CaCd(CN2)2 [R-3m], temperature: 300 by PET-OMAD, anharmonic (SCPH), on a structure that the potential relaxed and DFT didn't -> anharmonicity σ, without zero-point motion, at 300 K by SCPH in a learned potential 0.27
Te8S [C2], temperature: 300 by Boltzmann equation in r²SCAN+rVV10 -> mean lattice thermal conductivity at 300 K by the Boltzmann equation in r2SCAN 1.10 W/(m K), lattice thermal conductivity in its worst direction at 300 K by the Boltzmann equation in r2SCAN 0.79 W/(m K), ratio of the best direction's lattice thermal conductivity to the worst's at 300 K by the Boltzmann equation in r2SCAN 2.08, mean width of the phonons, as a share of their frequency, at 300 K by the Boltzmann equation in r2SCAN 2.45 %, share of the lattice thermal conductivity that is tunnelling between modes at 300 K by the Boltzmann equation in r2SCAN 7.81 %
hexagonal Cs₅As₆F [P6̄m2, #187] by r²SCAN+rVV10 -> volume 38.1 Å³ per atom
orthorhombic In₂Cd₁₁Na [Ibam, #72] by r2SCAN meta-GGA -> energy of formation -0.02 eV per atom
orthorhombic ScGe₃ [Cmcm, #63] by r2SCAN meta-GGA -> shear modulus 62 GPa, Young's modulus 150 GPa
orthorhombic GeSiB₇As₇ [Pmm2, #25] by HSE06 hybrid DFT -> computed least direct gap 0.83 eV, density 5.03 g/cm³, energy above competing phases 121 meV/atom
trigonal GaPdLi [P3m1, #156] by r2SCAN meta-GGA -> bulk modulus 90 GPa
GaGeSe [R-3m] by r²SCAN+D4 -> volume 24.1 Å³ per atom
YSc2Au6 [Immm], (211) surface by r2SCAN meta-GGA -> work function 3.77 eV
delafossite TaAgN₂ by HSE06 hybrid DFT -> static permittivity 134.9
orthorhombic Sn₃ZrO₈ [Pmn2₁, #31] by r²SCAN, Reuss's bound at 300 K -> Reuss bulk modulus at 300 K by r2SCAN 198.0 GPa
anti-ThCr2Si2-type BiLa₂O₂ by r2SCAN meta-GGA -> volume 23.8 Å³ per atom
CdTa2O6 [Pmn21] by r²SCANh -> energy of formation -2.71 eV per atom
Hf2Co2SnTe [P-4m2] by r²SCAN+rVV10 -> net moment 0.00 μB per atom
tetragonal FeNbO₄ (iron(III) niobate) [P4̄2₁m, #113] by r²SCAN+U, with HSE06's ε∞ -> static permittivity 97.6
Ni17O4(AsO6)2(AsO4)4 [P2/m] by r²SCAN+U -> net moment 0.00 μB per atom
hexagonal La₄RaSi₃O₁₃ [P6₃, #173] by r2SCAN meta-GGA -> volume 14.7 Å³ per atom
rhombohedral TiPb₂PoO₆ [R3m, #160] by HSE06, of the electrons alone, at long wavelengths -> birefringence 0.166, refractive index 2.373
Na2CaTi3W3FeCo5As9 [Cm], (010) surface, no spin by r2SCAN meta-GGA -> surface energy 1.66 J/m²
hexagonal Ti₂Hf₃B₈N [P6̄m2, #187] by r2SCAN meta-GGA -> shear modulus 239 GPa, Young's modulus 547 GPa
trigonal ZrCdTe₂I₂ [P3̄m1, #164] by r²SCAN+D4 -> volume 34.2 Å³ per atom
cubic Y₃NaSe₄ [Pm3̄m, #221] by r2SCAN meta-GGA -> energy of formation -2.00 eV per atom
tetragonal VTiON [P4/mmm, #123] by r2SCAN meta-GGA -> volume 9.5 Å³ per atom
monoclinic Sn₄PdNi₂ [C2/m, #12] by r2SCAN meta-GGA -> bulk modulus 110 GPa
AlAsO4 [I41md], temperature: 300 by r2SCAN meta-GGA -> lattice thermal conductivity along c at 300 K by the Boltzmann equation in r2SCAN 30.52 W/(m K)
tetragonal BiLa₅Te₄ [I4/mmm, #139] by the Boltzmann equation for a metal (on r²SCAN's electron-phonon coupling, with PBEsol's spin-orbit correction) -> mean free path of electrons at 300 K in r2SCAN, with any correction for spin-orbit coupling 5.9 nm, phonon-limited resistivity at 300 K in r2SCAN, with any correction for spin-orbit coupling 32.39 μΩ cm, resistivity at 300 K of a square wire 8 nm wide in r2SCAN, with any correction for spin-orbit coupling 48.0 μΩ cm, Drude lifetime of the electrons at 300 K in r2SCAN, with any correction for spin-orbit coupling 8.9 fs, ratio of the highest to the lowest resistivity by direction 1.19, phonon-limited resistivity at 300 K along the best direction 30.69 μΩ cm
monoclinic Ni₄CoV₂ [C2/m, #12] by r2SCAN meta-GGA -> computed band gap 0.00 eV
tetragonal Ni₂SrBa₆O₉ [I4mm, #107] by r²SCAN+U -> lowest optical vibration 31 cm⁻¹
tetragonal SnAl₂Te(100) slab [I4̄2d, #122] by r2SCAN meta-GGA -> surface energy 0.58 J/m²
tetragonal Pt₂PmB₂C [P4/mmm, #123] by r2SCAN meta-GGA -> spread of the superconducting gap over the Fermi surface in r2SCAN 70 %, coherence length without defects in r2SCAN 36 nm, London penetration depth without defects in r2SCAN 52 nm, product of λ and the phonons' mean square energy in r2SCAN 1500 meV², logarithmic mean energy of the phonons that couple in r2SCAN 23.5 meV
orthorhombic CaTiO₃ (calcium titanate) [Pbcm, #57] by r²SCANh -> computed band gap 3.85 eV [experimental value: CaTiO3 (Pnma): band gap = 3.4 eV]
NaTiWCo2As3 [P3m1], temperature: 300 by r2SCAN meta-GGA -> lattice thermal conductivity in its best direction at 300 K by the Boltzmann equation in r2SCAN 10.85 W/(m K), mean lattice thermal conductivity with one isotope of each element at 300 K by the Boltzmann equation in r2SCAN 7.69 W/(m K), share of the heat-carrying phonons' scattering that is by four-phonon collisions at 300 K by the Boltzmann equation in r2SCAN 6.6 %, free path beyond which half of the heat is carried at 300 K by the Boltzmann equation in r2SCAN 34.3 nm, lattice thermal conductivity along a at 300 K by the Boltzmann equation in r2SCAN 10.85 W/(m K), lattice thermal conductivity along b at 300 K by the Boltzmann equation in r2SCAN 10.85 W/(m K)